magnesium-doped GaN with a dopant concentration of 10^18.5 cm⁻³, annealed at 900 °C after growth at 1200 °C, an anion share of 1 and a hydrogen partial pressure of 10^−1 bar
functional: VASP (PBEsol)
remark: hydrogen from H2 or its compound with the anion, whichever gives it the lower chemical potential
acceptor level above the valence band maximum: 0.218 eV